DFT results

- Fr2AlSb2 (C2/c), neutral V_Al defect, 30-atom cell, from the pure elements: DFT-PBEsol (remark: doubtful: it relaxed to a cell whose proportions differ from the given one's by over 8%) formation energy 0.6 eV
- Co3PdN (Pm-3m), neutral V_Pd defect, 40-atom cell, from the pure elements: DFT-PBEsol formation energy 1.6 eV
- Hf2ZrTiN2 (Amm2), neutral Hf_Zr defect, 24-atom cell, from the pure elements: DFT-PBEsol formation energy 0.0 eV
- Y8As3Te4Se (R-3m), neutral As vacancy, 32-atom cell, from the pure elements: DFT (LDA) (remark: doubtful: it includes the strain energy of another functional's geometry) formation energy 4.5 eV
- V5MnSi2 (P-4m2), neutral V-on-Mn antisite, 32-atom cell, from the pure elements: r2SCAN-L (remark: doubtful: it includes the strain energy of another functional's geometry) formation energy 0.5 eV
- Na2TlBiI6 (R3), neutral V_Na defect (site 1 of 2), 30-atom cell, from the pure elements: DFT-PBEsol formation energy 3.1 eV
- GeSi2C2Sn (P6_3mc), neutral V_Ge defect, 36-atom cell, from the pure elements: DFT-r2SCAN formation energy 0.5 eV
- Ba2TiSe4 (P21/m), neutral Ba vacancy (11-fold site), 28-atom cell, from the pure elements: MACE-MPA-0+D3(BJ) (machine-learned potential) formation energy 6.0 eV
- ordered Mg0.5Zn0.5La (Fm-3m), neutral V_Mg defect, 32-atom cell, from the pure elements: MS-B86bl formation energy 0.6 eV
- CsMg2Zn2As3 (P-4m2), neutral V_Mg defect, 32-atom cell, from the pure elements: DFT-HSE06 (remark: doubtful: it includes the strain energy of another functional's geometry) formation energy 3.1 eV
- Cd2Zn2STe3 (Pm), neutral Te_Cd defect (next to 1 S and 3 Te), 32-atom cell, from the pure elements: DFT-HSE06 (remark: doubtful: it includes the strain energy of another functional's geometry) formation energy 3.4 eV
- CaLa3Ti4O12 (Pm), neutral V_O defect (site 2 of 8), 40-atom cell, from the pure elements: MACE-MPA-0 (machine-learned potential) formation energy 6.3 eV
- ordered In0.5Ga0.5Se (P-6m2), neutral In_Se defect (site 1 of 4), 48-atom cell, from the pure elements: PET-OMat-S+D3(BJ) (machine-learned potential) formation energy 2.3 eV
- NpB6 (P4/mmm), neutral Np vacancy, 28-atom cell, B-rich: DFT-PBEsol formation energy 1.6 eV
- Hf5S3Se5Te2 (P3m1), neutral S_Se defect (site 5 of 5), 45-atom cell, from the pure elements: rev-vdW-DF2 (remark: doubtful: it includes the strain energy of another functional's geometry) formation energy -0.5 eV
- Mg6RhAg (I4/mmm), neutral Rh vacancy, 72-atom cell, from the pure elements: r2SCAN+D3(BJ) formation energy 1.6 eV
- TiIrGe (P-62c), neutral Ir vacancy (10-fold site), 36-atom cell, from the pure elements: SCAN (remark: doubtful: it includes the strain energy of another functional's geometry) formation energy 3.3 eV
- Sn3PtS4Se4 (P1), neutral Se-on-Sn antisite (site 2 of 3), 24-atom cell, from the pure elements: HSE06+D3(BJ) (remark: doubtful: it includes the strain energy of another functional's geometry) formation energy 2.5 eV
- Sn2Ge5Si5 (P-4m2), neutral Cu_i defect, 48-atom cell, from the pure elements: r2SCAN+SOC (remark: doubtful: it includes the strain energy of another functional's geometry) formation energy 1.6 eV
- MgAgCu2 (I-4m2), neutral Cu_Ag defect, 32-atom cell, from the pure elements: DFT-r2SCAN formation energy 0.0 eV
- CaMnRhP2 (I-4m2), neutral Rh vacancy, 25-atom cell, from the pure elements: DFT-HSE06 (remark: doubtful: it includes the strain energy of another functional's geometry) formation energy 2.3 eV
- HfZr12Al3 (P4/mmm), neutral Hf_Al defect (site 1 of 2), 32-atom cell, from the pure elements: SevenNet-0 (machine-learned potential) formation energy 1.4 eV
- Hf8C3N3S2 (P-3m1), neutral V_N defect (site 2 of 2), 48-atom cell, from the pure elements: PET-OMAD-S (machine-learned potential) formation energy 3.3 eV
- Si4GeSn3 (Pmm2), neutral Si-on-Sn antisite (next to 1 Ge, 2 Si and 1 Sn), 32-atom cell, from the pure elements: DFT-r2SCAN formation energy -0.1 eV
- Mg2Pt3Pd8 (P-1), neutral Pt_Pd defect (next to 2 Mg, 8 Pd and 2 Pt), 26-atom cell, from the pure elements: DFT-r2SCAN formation energy 0.0 eV
- MgZn6S7 (R3m), neutral Zn vacancy (site 4 of 6), 42-atom cell, from the pure elements: TM (remark: doubtful: it includes the strain energy of another functional's geometry) formation energy 4.1 eV
- Ga5Al2As3Sb4 (Imm2), neutral Al_As defect (next to 1 Al and 3 Ga), 28-atom cell, from the pure elements: r2SCAN-L (remark: doubtful: it includes the strain energy of another functional's geometry) formation energy 2.3 eV
- TaNb2ReS8 (Imm2), neutral S vacancy (site 2 of 4), 24-atom cell, from the pure elements: DFT-HSE06 (remark: doubtful: it includes the strain energy of another functional's geometry) formation energy 2.1 eV
- NaAuPbTe2 (P-1), neutral Te vacancy, 30-atom cell, from the pure elements: DFT-HSE06 (remark: doubtful: it includes the strain energy of another functional's geometry) formation energy 1.9 eV
- CdZnIn4O8 (C2/m), neutral O vacancy (next to 3 In and 1 Zn), 28-atom cell, from the pure elements: r2SCAN+rVV10 formation energy 3.9 eV
- NbGaF6 (P312), neutral Ga interstitial, 24-atom cell, from the pure elements: SevenNet-0 (machine-learned potential) (remark: doubtful: it relaxed to a cell whose proportions differ from the given one's by over 8%) formation energy 0.0 eV
- SrIr2Si2 (I4/mmm), neutral N interstitial, 25-atom cell, from the pure elements: PET-OMat-S (machine-learned potential) formation energy -1.8 eV